Simulation summary

| crystal | space group | theory | remark | heat of formation [eV atom⁻¹] | measured |
|---|---|---|---|---|---|
| GaZnSrBa | R3m | r2SCAN+D3(BJ) | doubtful: it includes the strain energy of another functional's geometry | -0.31 | - |
| sodium tin bromide (NaSnBr₃) | Cmc2₁ | rVV10 | - | -1.34 | - |
| PdRuO₂ | R3̄m | r2SCAN+rVV10 | - | -0.72 | - |
| Ca₂CdSbBi | Cmc2₁ | r²SCAN | - | -0.89 | - |
| ordered Mg₀.₅Cd₀.₅SiAs₂ | I4̄ | AM05+SOC | doubtful: it includes the strain energy of another functional's geometry | -0.19 | - |
| ordered In₁.₅Ga₀.₅NSb | Cm | DFT-LDA | - | 0.01 | - |
| W₃Hf₃Ge₂Si | P6̄2m | HSE | - | -0.46 | - |
| NbAg₃SeTe₃ | R3m | r²SCAN | - | -0.36 | - |
| HfCu₂Ba₂Se₃S₂ | C2/m | DFT-LDA | doubtful: it includes the strain energy of another functional's geometry | -1.41 | - |
| ordered ScZr₀.₅Ti₀.₅Ag₄ | I4/mmm | HSE | - | -0.17 | - |
| InNaCs₂I₄ | P2/m | r²SCAN | - | -1.47 | - |
| Al₃NiPtCo | P4mm | HSE | doubtful: it includes the strain energy of another functional's geometry | -0.75 | - |
| ordered Cs₀.₅Na₀.₅SnCl₃ | R3 | SG4 | doubtful: it includes the strain energy of another functional's geometry | -1.32 | - |
| Hg6STe5 | C222 | r2SCAN-L | doubtful: it includes the strain energy of another functional's geometry | -0.12 | - |
| Rb₅CsOTe₂ | Cm | r²SCAN | - | -1.20 | - |
| HfRh2Cu | P4/mmm | r²SCAN | - | -0.69 | - |
| Na₃Fr₂Br₂Cl₃ | Cm | GGA-PBEsol | - | -1.79 | - |
| ScNiZn4 | P-6m2 | AM05 | doubtful: it includes the strain energy of another functional's geometry | -0.27 | - |
| nickel disilicide (NiSi₂) | P4/mmm | r²SCAN | - | -0.14 | NiSi2 (Fm-3m): formation enthalpy = -94.2 kJ/mol (298 K) |
| PtRh₃ | Cmmm | GGA-PBEsol | - | -0.01 | - |
| SrLuAuSTe2 | Cmcm | r²SCAN | - | -1.44 | - |
| ordered AlP₀.₇₅As₀.₂₅ | R3̄m | GGA-PBEsol | - | -0.34 | - |
| SnPdCa₂ | P4/mmm | OFR2 | - | -0.62 | - |
| RuNiLaGe₂ | I4̄m2 | r2SCAN+rVV10 | - | -0.69 | - |